DFT results

With r2SCAN+U, we obtain for Ce3PuO8 in Cmmm, no. 65 an avg. Bader charge (Ce) of 2.42 e, an avg. Bader charge (Pu) of 2.52 e and an avg. Bader charge (O) of -1.22 e.